Calculated properties

crystal, system, functional, remark, "ΔE_onset (O K-edge XAS, relative to the same atom without the defect) [eV]", O K-edge XAS centroid shift vs. the same atom in the defect-free structure [eV]
"a-InGaZnO₄ (low density, 5.53 g/cc)", "O atom (of a hydroxyl; neighbours Ga at 1.98 Å (which has 5 O), Zn at 2.04 Å (5 O), Ga at 2.26 Å (5 O); H at 0.967 Å; 0.97 Å from the defect) at interstitial H (charge +1; as a hydroxyl; nearest metals Zn at 2.4 Å, Ga at 2.6 Å, Ga at 2.6 Å, In at 3.1 Å and Zn at 3.2 Å)", r²SCAN with half a core hole, such values missed their lab check; a learned potential made the glass, 1.77, 1.10